Relaxed structures from a DFT study of a recoiling Al atom in AlAs (F-43m); bonded to 4 As, 144-atom cell at 0 K, 53° from pointing at a bonded neighbour, on a line that passes 1.8 Å from the As atom 4.3 Å ahead

They can include metastable forms, forms that only their symmetry keeps from distorting, and reference structures, such as a clean host or a free molecule. Many lattices were held, and may come from another functional. Learned potentials proposed many of the starting structures, and made any amorphous part.

A supercell (72 Al and 72 As atoms), relaxed in r2SCAN:
144
Lattice="11.3525 -8.5144 -8.5144 11.3525 -8.5144 8.5144 -11.3525 -8.5144 8.5144" pbc="T T T"
Al 8.514 -8.514 -5.676
As 7.095 -9.933 -4.257
As 12.772 -9.933 -4.257
Al 8.514 -11.352 -2.838
Al 14.191 -11.352 -2.838
Al 5.676 -8.514 -2.838
Al 11.352 -8.514 -2.838
As 7.095 -12.772 -1.419
As 12.772 -12.772 -1.419
As 4.257 -9.933 -1.419
As 9.933 -9.933 -1.419
As 7.095 -7.095 -1.419
As 4.257 -4.257 -1.419
Al 2.838 -14.191 0
Al 8.514 -14.191 0
Al 14.191 -14.191 0
Al 0 -11.352 0
Al 5.676 -11.352 0
Al 11.352 -11.352 0
Al 2.838 -8.514 0
Al 8.514 -8.514 0
Al 0 -5.676 0
Al 5.676 -5.676 0
Al 2.838 -2.838 0
Al 0 0 0
As 1.419 -15.61 1.419
As 7.095 -15.61 1.419
As 12.772 -15.61 1.419
As 18.448 -15.61 1.419
As -1.419 -12.772 1.419
As 4.257 -12.772 1.419
As 9.933 -12.772 1.419
As 15.61 -12.772 1.419
As 1.419 -9.933 1.419
As 7.095 -9.933 1.419
As 12.772 -9.933 1.419
As -1.419 -7.095 1.419
As 4.257 -7.095 1.419
As 1.419 -4.257 1.419
As -1.419 -1.419 1.419
Al 2.838 -17.029 2.838
Al 8.514 -17.029 2.838
Al 14.191 -17.029 2.838
Al 0 -14.191 2.838
Al 5.676 -14.191 2.838
Al 11.352 -14.191 2.838
Al 17.029 -14.191 2.838
Al -2.838 -11.352 2.838
Al 2.838 -11.352 2.838
Al 8.514 -11.352 2.838
Al 14.191 -11.352 2.838
Al 0 -8.514 2.838
Al 5.676 -8.514 2.838
Al 11.352 -8.514 2.838
Al -2.838 -5.676 2.838
Al 2.838 -5.676 2.838
Al 0 -2.838 2.838
As 7.095 -18.448 4.257
As 12.772 -18.448 4.257
As -1.419 -15.61 4.257
As 4.257 -15.61 4.257
As 9.933 -15.61 4.257
As 15.61 -15.61 4.257
As -4.257 -12.772 4.257
As 1.419 -12.772 4.257
As 7.095 -12.772 4.257
As 12.772 -12.772 4.257
As -1.419 -9.933 4.257
As 4.257 -9.933 4.257
As 9.933 -9.933 4.257
As -4.257 -7.095 4.257
As 1.419 -7.095 4.257
As 7.095 -7.095 4.257
As -1.419 -4.257 4.257
As 4.257 -4.257 4.257
Al 8.514 -19.867 5.676
Al 14.191 -19.867 5.676
Al 5.676 -17.029 5.676
Al 11.352 -17.029 5.676
Al -2.838 -14.191 5.676
Al 2.838 -14.191 5.676
Al 8.514 -14.191 5.676
Al 14.191 -14.191 5.676
Al -5.676 -11.352 5.676
Al 0 -11.352 5.676
Al 5.676 -11.352 5.676
Al 11.352 -11.352 5.676
Al -2.838 -8.514 5.676
Al 2.838 -8.514 5.676
Al 8.514 -8.514 5.676
Al -5.676 -5.676 5.676
Al 0 -5.676 5.676
Al 5.676 -5.676 5.676
As 7.095 -21.286 7.095
As 12.772 -21.286 7.095
As 4.257 -18.448 7.095
As 9.933 -18.448 7.095
As 1.419 -15.61 7.095
As 7.095 -15.61 7.095
As 12.772 -15.61 7.095
As -1.419 -12.772 7.095
As 4.257 -12.772 7.095
As 9.933 -12.772 7.095
As -4.257 -9.933 7.095
As 1.419 -9.933 7.095
As 7.095 -9.933 7.095
As 12.772 -9.933 7.095
As -7.095 -7.095 7.095
As -1.419 -7.095 7.095
As 4.257 -7.095 7.095
Al 8.514 -22.705 8.514
Al 5.676 -19.867 8.514
Al 2.838 -17.029 8.514
Al 8.514 -17.029 8.514
Al 0 -14.191 8.514
Al 5.676 -14.191 8.514
Al -2.838 -11.352 8.514
Al 2.838 -11.352 8.514
Al 8.514 -11.352 8.514
Al -5.676 -8.514 8.514
Al 0 -8.514 8.514
Al 5.676 -8.514 8.514
As 7.095 -18.448 9.933
As -1.419 -15.61 9.933
As 4.257 -15.61 9.933
As -4.257 -12.772 9.933
As 1.419 -12.772 9.933
As 7.095 -12.772 9.933
As -7.095 -9.933 9.933
As -1.419 -9.933 9.933
As 4.257 -9.933 9.933
Al 5.676 -17.029 11.352
Al -2.838 -14.191 11.352
Al 2.838 -14.191 11.352
Al -5.676 -11.352 11.352
Al 0 -11.352 11.352
Al 5.676 -11.352 11.352
As 4.257 -18.448 12.772
As 1.419 -15.61 12.772
As -1.419 -12.772 12.772
As 4.257 -12.772 12.772
Al 2.838 -17.029 14.191
Al 0 -14.191 14.191
As -1.419 -15.61 15.61

A supercell after a recoil (72 Al and 72 As atoms), relaxed in r2SCAN:
144
Lattice="11.3525 -8.5144 -8.5144 11.3525 -8.5144 8.5144 -11.3525 -8.5144 8.5144" pbc="T T T"
Al 8.62 -8.516 -5.683
Al 11.501 -11.283 -5.612
As 7.2 -9.937 -4.261
As 15.581 -12.627 -4.126
As 12.959 -10.052 -4.142
Al 8.643 -11.351 -2.851
Al 5.783 -8.521 -2.851
Al 11.511 -14.131 -2.776
As 12.961 -12.649 -1.556
As 7.192 -12.759 -1.438
As 4.346 -9.932 -1.431
As 10.051 -9.942 -1.422
As 7.193 -7.104 -1.429
As 4.355 -4.248 -1.412
Al 14.218 -14.097 -0.102
Al 11.511 -11.427 -0.073
Al 0.1 -17.031 0.009
Al 11.472 -16.99 -0.008
Al 2.939 -14.221 0.023
Al 8.633 -14.164 -0.035
Al 0.114 -11.385 0.004
Al 5.776 -11.357 -0.005
Al 2.967 -8.528 0.038
Al 8.62 -8.539 -0.024
Al 5.76 -5.707 -0.015
Al 2.929 -2.842 0.031
Al 0.091 -5.624 0.057
As 7.089 -15.527 1.33
As 1.526 -15.628 1.432
As 12.891 -15.589 1.392
As 18.524 -15.626 1.428
As -1.332 -12.774 1.412
As 4.34 -12.76 1.415
As 10.029 -12.773 1.42
As 15.682 -12.768 1.394
As 1.492 -9.927 1.413
As 7.191 -9.937 1.414
As 12.873 -9.941 1.376
As -1.323 -7.099 1.416
As 4.35 -7.09 1.437
As -1.321 -1.428 1.414
As 4.354 -18.459 1.459
As 10.016 -18.443 1.462
As 1.523 -4.245 1.461
Al 8.454 -16.907 2.715
Al 17.136 -19.861 2.836
Al 14.287 -16.996 2.799
Al 0.096 -14.207 2.835
Al 11.472 -14.19 2.793
Al 17.101 -14.172 2.808
Al -2.746 -11.35 2.838
Al 8.612 -11.359 2.83
Al 14.271 -11.352 2.806
Al 2.92 -11.349 2.839
Al 5.781 -8.51 2.833
Al 2.858 -17.112 2.916
Al 5.714 -14.177 2.876
Al 0.105 -8.489 2.86
Al -2.733 -5.661 2.852
Al 3.015 -5.601 2.909
As -4.175 -12.772 4.246
As 10.034 -9.938 4.247
As 10.01 -21.247 4.256
As 7.213 -18.459 4.263
Al 9.932 -18.475 4.284
As 12.816 -18.447 4.256
As 4.357 -15.657 4.262
As 10.018 -15.658 4.25
As -1.325 -15.611 4.259
As 15.701 -15.617 4.253
As 1.518 -12.784 4.254
As 7.193 -12.778 4.251
As 12.853 -12.778 4.252
As -1.321 -9.934 4.252
As 4.346 -9.928 4.252
As -4.162 -7.098 4.251
As 1.52 -7.064 4.253
As 7.196 -7.092 4.267
As -1.301 -4.264 4.254
Al 0.145 -17.098 5.601
Al 5.657 -5.652 5.564
Al 11.466 -22.715 5.7
Al 14.292 -19.895 5.696
Al -2.752 -14.196 5.657
Al 2.93 -14.229 5.672
Al 8.581 -14.181 5.708
Al 14.312 -14.16 5.655
Al -5.587 -11.352 5.668
Al 0.096 -11.361 5.663
Al 5.768 -11.35 5.669
Al 11.449 -11.348 5.675
Al -2.741 -8.515 5.672
Al 2.918 -8.492 5.666
Al 8.611 -8.521 5.664
Al -5.574 -5.679 5.675
Al 8.425 -20.028 5.819
Al 5.696 -17.06 5.805
Al 11.555 -16.918 5.795
As 4.227 -18.586 6.939
As 10.008 -18.459 7.049
As 12.879 -21.302 7.104
As 1.522 -15.656 7.076
As 7.177 -15.593 7.102
As -1.323 -12.774 7.088
As 4.355 -12.783 7.077
As 10.033 -12.771 7.091
As -4.161 -9.935 7.095
As 1.499 -9.936 7.093
As 7.181 -9.929 7.089
As 12.871 -9.938 7.099
As -7.012 -7.099 7.078
As -1.325 -7.105 7.086
As 4.327 -7.08 7.082
As 7.049 -21.387 7.187
As 12.933 -15.534 7.174
Al 3.014 -17.108 8.428
Al 8.598 -22.735 8.536
Al 5.657 -19.763 8.477
Al 8.565 -16.993 8.531
Al 0.088 -14.253 8.456
Al 5.758 -14.181 8.536
Al -2.772 -11.39 8.5
Al 2.957 -11.339 8.474
Al 8.605 -11.342 8.514
Al -5.639 -8.56 8.496
Al 5.747 -8.492 8.486
As 7.193 -18.466 9.923
As -1.323 -15.617 9.929
As 4.347 -15.634 9.918
As 1.577 -12.854 9.852
As -4.176 -12.784 9.911
As 7.193 -12.769 9.934
As 4.347 -9.937 9.932
Al 0.204 -11.464 11.232
Al 0.108 -17.059 11.317
Al 5.777 -17.031 11.339
Al -2.786 -14.216 11.306
Al 2.966 -14.235 11.36
Al -5.659 -11.485 11.378
As 4.343 -18.45 12.758
As 1.492 -15.612 12.758
As 4.348 -12.767 12.763
Al 2.92 -17.036 14.18
As -1.33 -15.608 15.604
